Computed values

At the r²SCAN level, rhodium diffusing by the vacancy mechanism in IrSi (iridium monosilicide) in Pnma (starting pair Rh_Si–V_Si, lowest pair with Rh at Ir's site, cell axes with b < a < c) shows a q_Bader(Rh) at the transition state of -0.33 e, a m_Rh at the TS of 0 μB, a relaxation volume ΔV_rel at the transition state of 1.7 Å3, a shortest Rh–Si separation in the transition-state geometry of 2.24 Å and a shortest Rh–Ir separation in the transition-state geometry of 2.58 Å.
At the r2SCAN on r2SCAN+rVV10 geometries level, a surface Rh atom (bonded to H and 9 Rh; 0.1 Å above the adsorbate-free surface's top heavy atom; one of 2 alike) beside the adsorbed product of the step C5H5* → C5H4* + H* (earlier: Cp is adsorbed alone) on bare Rh(111) (coverage 1.01 per nm²) (remark: the product may have lower forms) shows a Rh Bader charge (ground state) of -0.02 e and a net Bader charge of the core-ionized rhodium atom, core-hole charge included of -0.14 e.
At the r²SCAN level, rhodium on the nickel site in Ni2Si (dinickel silicide) in Pnma (lowest-energy inequivalent site) shows a q_Bader(Rh) of -0.73 e, a local magnetic moment on Rh of 0 μB, a defect relaxation volume of 4.3 Å3, a minimum Rh-Si distance of 2.37 Å and a minimum Rh-Ni distance of 2.60 Å.